{"formula": "monoclinic Ta2Ag3Pd intermetallic", "sg": "Pm, monoclinic", "xc": "SevenNet-0 (machine-learned potential)", "transverse acoustic velocity vT in polycrystalline form [km s⁻¹]": 1.699, "elastic Debye temperature θD [K]": 221.0}